Calculated properties

When a (010) film of CaMgO2 (about 9 Å thick) is calculated with DFT-HSE06, the computed lowest direct bandgap is 4.275 eV.

We ran DFT-PBEsol on CaY5Ru4 in P4/mmm and found that its enthalpy of formation is -0.22 eV per atom.

When sodium incorporated on the copper sublattice (site 2 of 2) in permingeatite (Cu$_3$SbSe$_4$) (1 in 12) is calculated with MS-PBEl, the D(E) averaged from about 0.4 eV below to about 0.4 eV above E$_F$ is 0.328 states/eV per atom.

We ran DFT-r2SCAN on tin incorporated on the arsenic sublattice (site 2 of 2) in ordered AlP$_{0.5}$As$_{0.5}$ in C222, #21 (1 in 18) and found that its a is 5.587 angstrom, its length of lattice vector b is 16.73 angstrom, its lattice constant c is 5.609 angstrom, its ⟨d$_{NN}$⟩ (dopant site, 4-fold coordination) is 2.609 angstrom and its atomic volume change ΔΩ/Ω$_0$ is 0.796 %.

When the (110) facet of Y$_3$PdAg$_2$ intermetallic in P4/mmm, #123 (5.0 Å film) is calculated with DFT-HSE06 (remark: doubtful: it includes the strain energy of another functional's geometry), the E$_{surf}$ is 0.99 J/m2.

We ran DFT-r2SCAN on Ag substituting for Cd (site 1 of 3) in Cd5S3Se2 in C2 (1 in 15) and found that its a is 13.32 angstrom, its length of lattice vector b is 5.939 angstrom, its lattice constant c is 9.445 angstrom, its ⟨d$_{NN}$⟩ (dopant site, 4-fold coordination) is 2.571 angstrom and its atomic volume change ΔΩ/Ω$_0$ is -0.607 %.

When Cd substituting for Bi (site 1 of 2) in CaBi2RuO6 in R3 (1 in 6) is calculated with r2SCAN+rVV10, the D(E) averaged from about 0.4 eV below to about 0.4 eV above E$_F$ is 0.271 states/eV per atom, the electron spin polarization in an energy window around E$_F$ is -99.31 %, the total spin moment m$_s$ of the cell is 7 μB and the maximum local spin moment is 1.520 μB.

When ordered In$_{0.8}$Al$_{0.2}$P$_{0.6}$Sb$_{0.4}$ in Imm2, #44 is calculated with DFT-HSE06, the computed E$_{gap}$ is 0.72 eV.

We ran DFT-PBEsol on the (10$\bar{1}$0) facet of In$_2$Sn$_7$ intermetallic in P$\bar{3}$1m, #162 (9.9 Å film) and found that its average nearest-neighbor distance is 3.082 angstrom, its slab thickness between the outermost nuclei is 7.909 angstrom and its shortest interatomic distance is 3.030 angstrom.

We ran r2SCAN+D3(BJ) on Ga4AlAs5 in Cm and found that its computed E$_{gap}$ is 1.31 eV. Experimentally, Al0.2Ga0.8As (alloy, F-43m) has a band gap of 1.76 eV (film, low temperature, -400 mV bias, photocurrent onset).

When the (010) surface of RaAg2SnS4 in I222 (7.2 Å film) is calculated with DFT-HSE06, the E$_{surf}$ is 0.20 J/m2.

We ran HSE12 on gallium incorporated on the tin sublattice in a sheet of indium tin telluride (InSnTe) (1 in 8) (remark: doubtful) and found that its work function is 5.32 eV.

When zirconium tantalum carbide (ZrTa$_7$C$_4$) in P3m1, #156 is calculated with DFT-PBEsol, the bulk modulus K is 250 GPa.

When iron incorporated on the manganese sublattice in Al$_2$CoIr$_2$MnTi$_2$ in P$\bar{4}$m2, #115 (1 in 4) is calculated with DFT-PBEsol, the D(E) averaged from about 0.4 eV below to about 0.4 eV above E$_F$ is 0.384 states/eV per atom, the electron spin polarization in an energy window around E$_F$ is 24.34 %, the total spin moment m$_s$ of the cell is 1.114 μB and the maximum local spin moment is 0.471 μB.

When a neutral tungsten interstitial in ordered W$_{0.25}$Mo$_{0.75}$S$_{0.5}$Te$_{1.5}$ in Imm2, #44 (24-atom cell, from the pure elements) is calculated with optB86b-vdW (remark: doubtful: it includes the strain energy of another functional's geometry), the formation energy is 3.90 eV.

We ran DFT-PBEsol on Ir$_5$Rh$_4$Co intermetallic in P4/mmm, #123 and found that its D(E) averaged from about 0.2 eV below to about 0.2 eV above E$_F$ is 1.130 states/eV per atom, its electron spin polarization in an energy window around E$_F$ is -4.18 %, its Voigt–Reuss–Hill shear modulus is 206.2 GPa, its VRH Young's modulus is 513.1 GPa, its elastic stiffness c11 is 634.7 GPa and its elastic stiffness c12 is 144.3 GPa.

When chlorine incorporated on the oxygen sublattice (site 3 of 3) in barium silver gold oxide (Ba$_4$AgAuO$_6$) in Cmcm, #63 (1 in 12) is calculated with DFT-r2SCAN, the energy of substitution is 1.61 eV.

When Sc$_4$MnCu$_3$ intermetallic in Pmmm, #47 is calculated with DFT-PBEsol, the net magnetic moment μ is 0.17 μB per atom.

When ordered CoSeBr$_{0.75}$Cl$_{0.25}$ in P1, #1 is calculated with r2SCAN+rVV10, the density is 5.645 g/cm^3, the average nearest-neighbor distance is 2.360 angstrom, the a is 6.737 angstrom, the length of lattice vector b is 6.819 angstrom, the lattice constant c is 6.874 angstrom and the mean separation ⟨d⟩ between bromine and its 3 closest neighbors is 2.479 angstrom.

We ran DFT-r2SCAN on the (110) facet of MgSc$_3$Ni$_2$ intermetallic in P4/mmm, #123 (4.4 Å film) and found that its computed E$_{gap}$ is 0.00 eV.

We ran HSE03 on lanthanum indium germanide (La$_3$InGe) in Fmmm, #69 and found that its D(E) averaged from about 0.4 eV below to about 0.4 eV above E$_F$ is 0.716 states/eV per atom.

When Ti8NiIrCo2 in I4/mmm is calculated with PET-OMat-S (machine-learned potential), the Voigt–Reuss–Hill shear modulus is 63.09 GPa, the VRH Young's modulus is 165.8 GPa, the max. Γ phonon freq. (computed cell) is 328.1 cm⁻¹, the formation energy referenced to the P4/mmm phases of Ti$_4$IrCo and Ti$_4$NiCo is -7.005 meV/atom, the VRH Poisson's ratio is 0.314 and the polycrystalline longitudinal sound velocity is 5.733 km s⁻¹.

We ran r2SCAN+rVV10 on the (010) facet of sigma-dinickel diphosphate (14.7 Å film) (remark: not the ground state) and found that its net magnetic moment μ is 0.36 μB per atom.

We ran rVV10 on ordered Al$_{0.5}$Ga$_{0.5}$Se in Cm, #8 (remark: doubtful: it relaxed to a cell whose proportions differ from the given one's by over 8%) and found that its m$_e$* is 0.12 mₑ.

When ScAu$_3$ intermetallic in Pmmn, #59 is calculated with DFT-r2SCAN, the D(E) averaged from about 0.2 eV below to about 0.2 eV above E$_F$ is 0.381 states/eV per atom.

When a neutral Y vacancy in YAu6Al in C2/m (32-atom cell) is calculated with HSE12, the D(E) averaged from about 0.4 eV below to about 0.4 eV above E$_F$ is 0.251 states/eV per atom.

When a neutral platinum interstitial in scandium platinum germanide (ScPtGe) in Pnma, #62 (24-atom cell) is calculated with HISS, the D(E) averaged from about 0.4 eV below to about 0.4 eV above E$_F$ is 0.224 states/eV per atom.

When the (010) facet of Ga$_2$InBAs$_4$ in Cm, #8 (5.9 Å film) is calculated with DFT (LDA), the E$_{vac}$ − E$_{VBM}$ is 5.22 eV.

We ran DFT-PBEsol on lithium iridium fluoride (LiIrF$_6$) in R$\bar{3}$, #148 and found that its net magnetic moment μ is 0.25 μB per atom.

When iron cobalt platinum boride (Fe$_2$CoPtB$_2$) in Fmm2, #42 is calculated with PBEsol+DMFT, the largest local d moment surviving at long times in the paramagnet is 1.393 μB, the maximum short-time (τ = 0) d-shell moment is 2.148 μB and the quasi-particle mass in units of the bare band mass is 2.761.

When MgZn2Hg2Se2Te3 in P1 is calculated with DFT-HSE06, the computed E$_{gap}$ is 1.23 eV.

When HfNbMn$_2$ intermetallic in P4/mmm, #123 is calculated with DFT-PBEsol, the D(E) averaged from about 0.2 eV below to about 0.2 eV above E$_F$ is 0.764 states/eV per atom, the mean magnitude of the group velocity on the Fermi surface is 3.834 10⁵ m/s, the electron spin polarization in an energy window around E$_F$ is -18.86 %, the Voigt–Reuss–Hill shear modulus is 82.02 GPa, the VRH Young's modulus is 216.9 GPa and the elastic stiffness c11 is 384.4 GPa.